Crystal  Space group  Functional  Result
LaZrAsO  P4/nmm, No. 129  r²SCAN  average atomic basin volume of lanthanum from Bader analysis 20.6 Å3; average atomic basin volume of zirconium from Bader analysis 18.0 Å3; average atomic basin volume of arsenic from Bader analysis 32.1 Å3; average atomic basin volume of oxygen from Bader analysis 14.2 Å3
NaI3O8  P-4, No. 81  r²SCAN  average atomic basin volume of sodium from Bader analysis 9.1 Å3; average atomic basin volume of iodine from Bader analysis 16.2 Å3; average atomic basin volume of oxygen from Bader analysis 16.6 Å3
Rb8Au2HgO (rubidium gold mercury oxide)  P-1, No. 2  r²SCAN  average atomic basin volume of rubidium from Bader analysis 42.1 Å3; average atomic basin volume of gold from Bader analysis 56.9 Å3; average atomic basin volume of mercury from Bader analysis 86.8 Å3; average atomic basin volume of oxygen from Bader analysis 22.7 Å3
La5RuAg4  P4/mmm  r²SCAN  average atomic basin volume of lanthanum from Bader analysis 24.1 Å3; average atomic basin volume of ruthenium from Bader analysis 27.2 Å3; average atomic basin volume of silver from Bader analysis 29.6 Å3
Li4Ag4Al  I4/mmm  r²SCAN  average atomic basin volume of lithium from Bader analysis 3.6 Å3; average atomic basin volume of silver from Bader analysis 26.5 Å3; average atomic basin volume of aluminum from Bader analysis 22.5 Å3
Ni3RuPt12 intermetallic  P4/mmm, No. 123  r²SCAN  average atomic basin volume of nickel from Bader analysis 9.9 Å3; average atomic basin volume of ruthenium from Bader analysis 13.0 Å3; average atomic basin volume of platinum from Bader analysis 15.8 Å3
CsY(SeO4)2  P-3  r²SCAN  average atomic basin volume of cesium from Bader analysis 37.5 Å3; average atomic basin volume of yttrium from Bader analysis 12.6 Å3; average atomic basin volume of selenium from Bader analysis 8.5 Å3; average atomic basin volume of oxygen from Bader analysis 18.6 Å3
InSn4 intermetallic  Immm, No. 71  r²SCAN  average atomic basin volume of indium from Bader analysis 25.9 Å3; average atomic basin volume of tin from Bader analysis 27.6 Å3